Calculated properties

NbW7 (space group P4/mmm), Hf substituting for Nb, 1 in 4
functional: DFT (r2SCAN)
density of states within about 0.4 eV of the Fermi level: 0.377 states/eV per atom